DFT results

RPBE on r2SCAN+rVV10 geometries run on short-circuited Mo(110)/ZrO2(001)/Mo(110) capacitor with a polar Pca2_1 film, 8 cation layers thick, bcc Mo strained to match the film, single domain with abrupt interfaces, polarization relative to cubic fluorite (remark: not checked against measurements) finished: out-of-plane E-field in the film (negative if depolarizing) = -0.1 MV/cm
r2SCAN+rVV10 run on V(111)/w-AlN(0001)/V(111) capacitor in short circuit, t_FE = 8 cation layers, V (bcc) strained to the FE, abrupt interfaces, single domain (remark: not checked against measurements; an electrode reconstructed) finished: out-of-plane E-field in the film (negative if depolarizing) = -1.4 MV/cm
PBEsol on r2SCAN+rVV10 geometries run on short-circuited Rh(111)/Hf0.5Zr0.5O2(111)/Rh(111) capacitor with the film in the ferroelectric Pca2_1 phase, 6 cation planes thick, ordered alloy, fcc Rh strained to fit the film, abrupt single-domain model, polarization counted from cubic fluorite, with 1/2 H added for each outermost cation at its top interface, polarized toward the top interface (remark: not checked against measurements) finished: out-of-plane E-field in the film (negative if depolarizing) = 0.6 MV/cm
RPBE on r2SCAN+rVV10 geometries run on shorted metal-ferroelectric-metal structure of Pca2_1 Hf0.5Zr0.5O2(001) with Ti-terminated TiN(111) as top and bottom electrodes, 8 cation planes thick, ordered alloy, rock-salt TiN strained to the film, abrupt single-domain model, polarization relative to cubic fluorite, Mo in place of the metal of the electrode's first plane at the top interface, polarized away from the top interface (remark: not checked against measurements; the film became distorted at an interface) finished: out-of-plane E-field in the film (negative if depolarizing) = -5.1 MV/cm
r2SCAN+rVV10 run on short-circuited W(110)/Hf0.5Zr0.5O2(001)/W(110) capacitor with a polar Pca2_1 film, 10 cation layers thick, ordered alloy, bcc W strained to match the film, abrupt interfaces, single domain, polarization referenced to cubic fluorite (remark: not checked against measurements) finished: out-of-plane E-field in the film (negative if depolarizing) = 2.2 MV/cm
PBEsol on r2SCAN+rVV10 geometries run on short-circuited Ru(0001)/Hf0.5Zr0.5O2(111)/Ru(0001) capacitor with a polar Pca2_1 film, 6 cation planes thick, ordered alloy, hcp Ru strained to fit the film, abrupt single-domain model, polarization counted from cubic fluorite, with In in place of all the outermost cations and 1/2 O removed for each outermost cation at its top interface, polarized toward the top interface (remark: not checked against measurements) finished: out-of-plane E-field in the film (negative if depolarizing) = 6.5 MV/cm
LDA on r2SCAN+rVV10 geometries run on short-circuited Pt(111)/Hf0.5Zr0.5O2(111)/Pt(111) capacitor with the film in the ferroelectric Pca2_1 phase, 6 cation planes thick, ordered alloy, fcc Pt strained to fit the film, abrupt single-domain model, polarization counted from cubic fluorite, with 1 O removed for each outermost cation at its top interface, polarized toward the top interface (remark: not checked against measurements; an electrode reconstructed; the film became polar in the plane at an interface) finished: out-of-plane E-field in the film (negative if depolarizing) = -5.9 MV/cm
PBEsol on r2SCAN+rVV10 geometries run on short-circuited Pt(001)/PbTiO3(001)/Pt(001) capacitor with a tetragonal P4mm film, 17 cation planes, PbO-terminated, fcc Pt strained to the film, abrupt single-domain model, Ba in place of all the outermost cations at the top interface, polarized away from the top interface (remark: not checked against measurements) finished: out-of-plane E-field in the film (negative if depolarizing) = -1.5 MV/cm
RPBE on r2SCAN+rVV10 geometries run on shorted capacitor of (0001)-oriented wurtzite-type GaN with (001)-oriented, NbO2-terminated SrNbO3 electrodes, 8 cation planes, cubic perovskite SrNbO3 electrodes strained to the film, single domain (remark: not checked against measurements; an interface reacted; sensitive to the k-mesh) finished: out-of-plane E-field in the film (negative if depolarizing) = 1.0 MV/cm
PBEsol on r2SCAN+rVV10 geometries run on Pt(111)/w-Al0.67Sc0.33N(0001)/Pt(111) capacitor in short circuit, 8 cation planes, ordered alloy with zigzag minority-cation chains, fcc Pt in-plane strained to the film, abrupt interfaces and one domain, metal atoms of the top electrode's first plane replaced by Nb, polarization pointing out of the film at the top interface (remark: not checked against measurements; an electrode reconstructed) finished: out-of-plane E-field in the film (negative if depolarizing) = -0.8 MV/cm
TASK on r2SCAN+rVV10 geometries run on short-circuited Pd(111)/ZrO2(001)/Pd(111) capacitor with a polar Pca2_1 film, t_FE = 8 cation layers, Pd (fcc) strained to the FE, abrupt interfaces, single domain, P referenced to Fm-3m fluorite (remark: not checked against measurements; the electrode is strained by up to 5.9%) finished: out-of-plane E-field in the film (negative if depolarizing) = 4.0 MV/cm
LDA on r2SCAN+rVV10 geometries run on a shorted capacitor of polar (Pca21) HfO2 (111) between Ru(0001) electrodes, 6 cation planes thick, hcp Ru strained to fit the film, abrupt single-domain model, polarization counted from cubic fluorite, with 1/2 N added for each outermost cation at its top interface, polarized toward the top interface (remark: not checked against measurements) finished: out-of-plane E-field in the film (negative if depolarizing) = 2.1 MV/cm
RPBE on r2SCAN+rVV10 geometries run on short-circuited Mo(110)/Hf0.5Zr0.5O2(001)/Mo(110) capacitor with a polar Pca2_1 film, 8 cation layers thick, ordered cation sublattice, bcc Mo matched to the film's in-plane cell, single-domain model with abrupt interfaces, polarization taken relative to cubic fluorite, W-substituted first electrode plane at the top interface, polarization pointing away from that interface (remark: not checked against measurements) finished: out-of-plane E-field in the film (negative if depolarizing) = 0.5 MV/cm
TASK on r2SCAN+rVV10 geometries run on short-circuited CoSi2/o-Hf0.5Zr0.5O2/CoSi2 heterostructure (polar Pca2_1 phase, Si-terminated electrodes, all layers (001)-oriented), 8 cation planes thick, ordered alloy, fluorite-type CoSi2 strained to fit the film, abrupt single-domain model, polarization counted from cubic fluorite, with 1/2 O removed and 1/2 N added for each outermost cation at its top interface, polarized toward the top interface (remark: not checked against measurements; the electrode is strained by up to 5.1%) finished: out-of-plane E-field in the film (negative if depolarizing) = 2.8 MV/cm
RPBE on r2SCAN+rVV10 geometries run on tetragonal P4mm PbTiO3 (001) grown on a SrO-terminated SrRuO3(001) bottom electrode and capped with an Al(001) top electrode, in short circuit, slab of 17 cation planes, TiO2-terminated, cubic perovskite SrRuO3 and fcc Al strained to fit the film, sharp single-domain model, P directed toward the bottom interface (remark: not checked against measurements; an electrode reconstructed; carriers spilled into the film in r2SCAN+rVV10, so barriers and fields reflect a pinned band edge, not the interface) finished: out-of-plane E-field in the film (negative if depolarizing) = -0.2 MV/cm
LDA on r2SCAN+rVV10 geometries run on wurtzite-type Zn0.67Mg0.33O(0001) capacitor with N-terminated VN(111) electrodes at zero bias, 8 cation planes in the film, cation-ordered with zigzag chains of the minority species, lattice mismatch taken up by straining the rock-salt VN, sharp-interface monodomain model (remark: not checked against measurements; an electrode reconstructed; a band edge may be pinned at the Fermi level) finished: out-of-plane E-field in the film (negative if depolarizing) = 2.0 MV/cm